According to optB86b-vdW, a parallel bilayer of HfS2 on H-MoTe2 in AbA AbC stacking (sites lettered from the bottom, anions in capitals, strained to a common lattice) (remark: not checked against measurements; rough, as the gap is nearly or fully closed; sensitive to the choice of valence shells) has an energy with respect to AbA BcA stacking of 81.56 meV per unit cell and an interlayer spacing d (between the facing atomic planes) of 3.744 Å.
At the LDA level, a parallel bilayer of CdI2-type ZnCl2 on H-MoTe2 midway between AbA BcA and AbA CaB stacking (registry given bottom first, anions in caps, strained to a shared lattice constant a) (remark: not checked against measurements) shows an energy with respect to AbA BcA stacking of 16.57 meV per unit cell, an interlayer spacing d (between the facing atomic planes) of 3.419 Å and an out-of-plane potential difference (top minus bottom, in vacuum) of 128.1 mV.